Calculated properties

With hybrid DFT (HSE06), we obtain for Sn3PbTe4 (space group Pm-3m, #221) a ΔE_mix vs. Fm-3m PbTe and Fm-3m SnTe of 5.225 meV/atom.